OSn [P6$_3$mc] was studied in rev-vdW-DF2, where its energy relative to the Cmc21 structure equals 304.3 meV/atom.